## Na6PdI8 (I4/mmm)
r2SCAN+rVV10 results
net magnetization: 0.00 Bohr magnetons per atom

## TaICl3 (Immm, No. 71)
r2SCAN+rVV10 results
net magnetization: 0.00 Bohr magnetons per atom

## intermetallic Zr3Co (Pnma, No. 62)
PBEsol results
ΔE_f: -0.20 eV atom⁻¹

## intermetallic Li11Ba2Cd6 (R-3m, No. 166)
r2SCAN results
volume per atom: 23.5 A^3/atom